{"compound": "4H-SiC", "space_group": "P63mc", "system": "Mg on Si's site next to Si on C's site, 4H polytype, charge -1, C3v symmetry", "method": "r²SCAN", "interatomic distance d_Mg–C from the defect Mg, averaged over 3 adjacent C atoms [Å]": 2.032, "total spin magnetic moment [Bohr magnetons]": 1}